Q: What does HSE06-D3(BJ)//r2SCAN+rVV10 give for the etch step (*O)3Si(CH3) + H2O(g) → (*O)3Si(OH) + CH4(g) (H2O replacing CH3) on α-cristobalite SiO2(101) with 4.9 single silanols per nm² (1.63 nm² cell) (remark: r2SCAN+rVV10 missed its lab check on barriers)?
A: The activation barrier (from the adsorbed state) is 2.44 eV, the transition-state energy (relative to the separated reactants) is 1.73 eV and the reverse barrier (from the adsorbed products) is 2.97 eV.